Calculations on an In atom (with a share of the trapped electrons; neighbours O at 2.12, 2.18, 2.26 and 2.31 Å; nearest metal In at 2.84 Å; 2.08 Å from the defect) at an O vacancy (charge 0; the missing O was bonded to 2 In, 1 Ga and 1 Zn; nearest metals In at 2.0 Å, In at 2.1 Å, Ga at 2.4 Å, Zn at 2.4 Å and In at 3.2 Å) in amorphous InGaZnO4 with LAK on r²SCAN geometries (remark: such values missed their lab check, which had only other elements; a learned potential made the glass) yield a quadrupole coupling C_Q of ¹¹⁵In of -313 MHz and a field-gradient asymmetry η of 0.77.

Calculations on an In atom (bonded to 5 O; 3.22 Å from the defect) at interstitial H (charge -1; as a hydroxyl; nearest metals In at 2.6 Å, In at 2.7 Å, In at 3.0 Å, Zn at 3.0 Å and In at 3.2 Å) in a-In–Ga–Zn–O with cation ratio In:Ga:Zn = 4:2:3 with HSE06 on r²SCAN geometries (remark: such values missed their lab check, which had only other elements; a learned potential made the glass; metals trap two of the electrons, and in HSE06 such forms are almost never as stable as charge +1) yield a quadrupole coupling C_Q of ¹¹⁵In of -179 MHz.

Calculations on an In atom (bonded to 6 O at 2.10 to 2.55 Å) in In-Ga-O in the amorphous phase (In:Ga at. ratio 1:1) (pristine structure from quench run 1) with r²SCAN with semicore states (remark: such values missed their lab check, which had only other elements; a learned potential made the glass) yield a quadrupole coupling C_Q of ¹¹⁵In of 269 MHz.

With r2SCAN, we obtain for an In atom (bonded to 5 O at 2.09 to 2.28 Å) in a-In–Ga–Zn–O with cation ratio In:Ga:Zn = 2:1:1 (pristine structure from quench run 4) (remark: such values missed their lab check, which had only other elements; a learned potential made the glass) a quadrupole coupling C_Q of ¹¹⁵In of 209 MHz and a field-gradient asymmetry η of 0.40.

Calculations on an In atom (bonded to 6 O; 2.72 Å from the defect) at interstitial H (charge -1; as a hydroxyl; nearest metals Zn at 2.4 Å, Zn at 2.4 Å, In at 2.7 Å, In at 2.7 Å and Ga at 2.7 Å) in a-In–Ga–Zn–O with cation ratio In:Ga:Zn = 5:1:3 with LAK on r²SCAN geometries (remark: such values missed their lab check, which had only other elements; a learned potential made the glass; it may ionize in a larger cell; metals trap two of the electrons, and in HSE06 such forms are almost never as stable as charge +1) yield a quadrupole coupling C_Q of ¹¹⁵In of 138 MHz.

Calculations on an In atom (bonded to 5 O; 3.76 Å from the defect) at an O vacancy holding two H (charge 0; as two H on metals; the missing O was bonded to 4 In; nearest metals In at 2.0 Å, In at 2.1 Å, In at 2.9 Å, In at 3.2 Å and In at 3.6 Å) in amorphous In2O3 with LAK on r²SCAN geometries (remark: such values missed their lab check, which had only other elements; a learned potential made the glass; the structure isn't a minimum in HSE06) yield a quadrupole coupling C_Q of ¹¹⁵In of 229 MHz.

Calculations on an In atom (bonded to 5 O; 2.91 Å from the defect) at interstitial H (charge -1; as a hydroxyl; nearest metals In at 2.6 Å, Ga at 2.7 Å, In at 2.8 Å, In at 2.9 Å and In at 2.9 Å) in amorphous In-Ga-Zn oxide (In:Ga:Zn = 2:2:1) with r2SCAN (remark: such values missed their lab check, which had only other elements; a learned potential made the glass; the structure isn't a minimum in HSE06; metals trap two of the electrons, and in HSE06 such forms are almost never as stable as charge +1; includes a lasting rearrangement of the glass; the sign means little, as η is near 1) yield a quadrupole coupling C_Q of ¹¹⁵In of 198 MHz and a field-gradient asymmetry η of 0.94.

Calculations on an In atom (bonded to 5 O at 2.03 to 2.19 Å) in a-In–Ga–Zn–O with cation ratio In:Ga:Zn = 10:1:1 (pristine structure from quench run 3) with LAK on r²SCAN geometries (remark: such values missed their lab check, which had only other elements; a learned potential made the glass) yield a quadrupole coupling C_Q of ¹¹⁵In of 267 MHz.

Calculations on an In atom (bonded to 5 O; to 6 O without the defect; 2.45 Å from the defect) at an O vacancy holding two H (charge +2; as one H on metal and a hydroxyl; the missing O was bonded to 2 In and 2 Zn; nearest metals In at 2.0 Å, Zn at 2.2 Å, In at 2.4 Å, Zn at 2.7 Å and Zn at 3.1 Å) in a-In–Ga–Zn–O with cation ratio In:Ga:Zn = 3:1:1 with HSE06 on r²SCAN geometries (remark: such values missed their lab check, which had only other elements; a learned potential made the glass) yield a quadrupole coupling C_Q of ¹¹⁵In of 312 MHz.

Calculations on an In atom (bonded to 6 O at 2.13 to 2.23 Å) in In-Ga-O in the amorphous phase (In:Ga at. ratio 3:1) (pristine structure from quench run 2) with HSE06 on r²SCAN geometries (remark: such values missed their lab check, which had only other elements; a learned potential made the glass; the sign means little, as η is near 1) yield a quadrupole coupling C_Q of ¹¹⁵In of -77 MHz.

Calculations on an In atom (bonded to 6 O at 2.07 to 2.50 Å) in a-In–Ga–Zn–O with cation ratio In:Ga:Zn = 4:1:1 (pristine structure from quench run 2) with r²SCAN with semicore states (remark: such values missed their lab check, which had only other elements; a learned potential made the glass) yield a quadrupole coupling C_Q of ¹¹⁵In of 196 MHz.

With LAK on r²SCAN geometries, we obtain for an In atom (bonded to 4 O; to 5 O without the defect; 2.28 Å from the defect) at an O vacancy (charge 0; the missing O was bonded to 2 In and 2 Zn; nearest metals In at 1.6 Å, Zn at 1.8 Å, Zn at 2.1 Å, In at 2.3 Å and Ga at 3.7 Å) in a-In–Ga–Zn–O with cation ratio In:Ga:Zn = 5:1:6 (remark: such values missed their lab check, which had only other elements; a learned potential made the glass) a quadrupole coupling C_Q of ¹¹⁵In of 217 MHz.